First-principles data

formula	space group	system	method	remark	result
SrLaZn2Si2	P-3m1	+2.25% biaxial strain in the (0001) plane	SevenNet-l3i5 (machine-learned potential)	-	strain energy E_s 8.068 meV atom⁻¹; average in-plane stress (tensile positive) 2.354 GPa
CaB4O7	Cmcm	+2.4% biaxial strain in the (001) plane	mBJ	doubtful	effective mass of electrons 3.45 m_e
CaMn2O3	#65	-	r²SCAN	-	V/N 12 Å^3/atom
Sr2CaMgCu4Sb4	#12	-	BEEF-vdW	doubtful: it includes the strain energy of another functional's geometry	formation energy -0.5 eV atom⁻¹